Simulation summary

We ran DFT-r2SCAN on w-BN (+1.5% strain applied along the [0001] axis) and found that its wavenumber of the lowest-lying optical phonon at the Brillouin zone centre (negative if imaginary) is 484.2 cm^-1 and its one-third of the trace of the high-frequency dielectric tensor is 4.489. When unstrained BN (cubic) is measured, the electronic permittivity is 4.5 (polycrystal, 298 K, hot-pressed compact of crystallites, infrared reflectivity oscillator analysis).

We ran SevenNet-0+D3(BJ) (machine-learned potential) on Th2N2S in I4/mmm and found that its wavenumber of the lowest-lying optical phonon at the Brillouin zone centre (negative if imaginary) is 69.49 cm^-1.

We ran PET-MAD-S 1.6 (machine-learned potential) on half-Heusler PtTiGe and found that its wavenumber of the lowest-lying optical phonon at the Brillouin zone centre (negative if imaginary) is 207.0 cm^-1.

We ran DFT-PBE on VTiSi2 in Pmmm and found that its wavenumber of the lowest-lying optical phonon at the Brillouin zone centre (negative if imaginary) is 59.69 cm^-1.

We ran MACE-MPA-0 (machine-learned potential) on Ti2SrPbO6 in Amm2 and found that its wavenumber of the lowest-lying optical phonon at the Brillouin zone centre (negative if imaginary) is 68.10 cm^-1.

We ran DFT (LDA) on tetragonal TiBaO3 (under biaxial strain of +1.5% in the (100) plane) and found that its wavenumber of the lowest-lying optical phonon at the Brillouin zone centre (negative if imaginary) is -178.6 cm^-1.

When ZnLi3 in Fm-3m (fixed Li3Au cell) is calculated with PW91, the wavenumber of the lowest-lying optical phonon at the Brillouin zone centre (negative if imaginary) is 186.0 cm^-1.

We ran PET-OMat-S (machine-learned potential) on NiCo6Fe in Pm and found that its wavenumber of the lowest-lying optical phonon at the Brillouin zone centre (negative if imaginary) is 100.0 cm^-1.

We ran PET-OMAD-S (machine-learned potential) on Ga2ZnRuSc4 in R-3m and found that its wavenumber of the lowest-lying optical phonon at the Brillouin zone centre (negative if imaginary) is 93.69 cm^-1.

We ran PET-MAD-S 1.6 (machine-learned potential) on 1T-RhTe2 (under biaxial strain of -2.4% in the (0001) plane) and found that its wavenumber of the lowest-lying optical phonon at the Brillouin zone centre (negative if imaginary) is 110.5 cm^-1.

When OsRuAs4 in P2/m is calculated with DFT-PBE, the wavenumber of the lowest-lying optical phonon at the Brillouin zone centre (negative if imaginary) is 128.9 cm^-1.

When Al3In2P2As3 in R3m (at a pressure of 4 GPa) is calculated with GFN1-xTB (tight binding), the wavenumber of the lowest-lying optical phonon at the Brillouin zone centre (negative if imaginary) is -25.21 cm^-1.

We ran PET-OMAD-S (machine-learned potential) on TaHfC2 in P4/mmm (at a pressure of 20 GPa) and found that its wavenumber of the lowest-lying optical phonon at the Brillouin zone centre (negative if imaginary) is 163.8 cm^-1.

We ran DFT (LDA) on CdGaCu in Pmmm and found that its wavenumber of the lowest-lying optical phonon at the Brillouin zone centre (negative if imaginary) is 52.62 cm^-1.

We ran MACE-MPA-0 (machine-learned potential) on PbSn in R-3m (+1.5% biaxial strain in the (10-10) plane) and found that its wavenumber of the lowest-lying optical phonon at the Brillouin zone centre (negative if imaginary) is 30.89 cm^-1.

We ran PET-MAD-S 1.6 (machine-learned potential) on TiPb3F10 in Pmmm and found that its wavenumber of the lowest-lying optical phonon at the Brillouin zone centre (negative if imaginary) is -277.4 cm^-1.

We ran WC on rutile MgF2 in P42/mnm (-4.5% uniaxial strain along [100], other dimensions held) and found that its wavenumber of the lowest-lying optical phonon at the Brillouin zone centre (negative if imaginary) is 101.5 cm^-1.

When ordered Hg0.5Zn0.5Se in P3m1 (-1% strain applied along the [0001] axis) is calculated with Stillinger-Weber (force field), the wavenumber of the lowest-lying optical phonon at the Brillouin zone centre (negative if imaginary) is 56.13 cm^-1.

When LiRbO in P6_3/mmc is calculated with MACE-MPA-0 (machine-learned potential), the wavenumber of the lowest-lying optical phonon at the Brillouin zone centre (negative if imaginary) is 60.45 cm^-1.

When Ni2InSb in P21 is calculated with MACE-MPA-0 (machine-learned potential), the wavenumber of the lowest-lying optical phonon at the Brillouin zone centre (negative if imaginary) is 42.74 cm^-1.

When Ni5CoAuMn in Pmmm is calculated with SevenNet-0 (machine-learned potential), the wavenumber of the lowest-lying optical phonon at the Brillouin zone centre (negative if imaginary) is 81.96 cm^-1.

We ran MACE-MPA-0 (machine-learned potential) on CaPbZr2O6 in Pmm2 and found that its wavenumber of the lowest-lying optical phonon at the Brillouin zone centre (negative if imaginary) is 36.28 cm^-1.

We ran PET-OMat-S (machine-learned potential) on Rh2CoNiAl4 in P4/mmm and found that its wavenumber of the lowest-lying optical phonon at the Brillouin zone centre (negative if imaginary) is 142.0 cm^-1.

When ScBN2 in P-6m2 is calculated with rev-vdW-DF2, the wavenumber of the lowest-lying optical phonon at the Brillouin zone centre (negative if imaginary) is -449.3 cm^-1.

We ran SevenNet-0 (machine-learned potential) on TiYO3 in R-3c and found that its wavenumber of the lowest-lying optical phonon at the Brillouin zone centre (negative if imaginary) is -125.9 cm^-1.

When HgCdSTe in R3m is calculated with SevenNet-0 (machine-learned potential), the wavenumber of the lowest-lying optical phonon at the Brillouin zone centre (negative if imaginary) is 29.46 cm^-1.

We ran PET-OMAD-S (machine-learned potential) on Pb3CGe2 in I-4m2 and found that its wavenumber of the lowest-lying optical phonon at the Brillouin zone centre (negative if imaginary) is 26.13 cm^-1.

When Cd3Mg3S4Se2 in Cm is calculated with SevenNet-l3i5+D3(BJ) (machine-learned potential), the wavenumber of the lowest-lying optical phonon at the Brillouin zone centre (negative if imaginary) is 47.99 cm^-1.

We ran MACE-MPA-0 (machine-learned potential) on CuAu-ordered Ga0.5In0.5P (at a pressure of 1.5 GPa) and found that its wavenumber of the lowest-lying optical phonon at the Brillouin zone centre (negative if imaginary) is 77.76 cm^-1.

We ran CHGNet 0.3.0 (machine-learned potential) on AlB2-type HfB2 in P6/mmm and found that its wavenumber of the lowest-lying optical phonon at the Brillouin zone centre (negative if imaginary) is 231.7 cm^-1.

We ran vdW-DF on cubic perovskite RbMgF3 in Pm-3m and found that its wavenumber of the lowest-lying optical phonon at the Brillouin zone centre (negative if imaginary) is 154.0 cm^-1.

We ran DFT-PBEsol on Zn2SSe in P-4m2 and found that its wavenumber of the lowest-lying optical phonon at the Brillouin zone centre (negative if imaginary) is 69.73 cm^-1.